compound & system & functional & remark & Ru 3d5/2 CLS relative to the substrate component [eV] \\
\hline
clean RuAl(110) slab & surface Ru atom (bonded to 6 Al and 4 Ru, and to O of the adsorbate; 0.2 Å above the adsorbate-free surface's top heavy atom; one of 2 alike) beside intact adsorbed O2, coverage 1.00 per nm² & PBEsol ΔSCF on r2SCAN+rVV10 geometries & its lab check passed, but had no case like this; at best metastable, as a reacted form is lower & 0.57 \\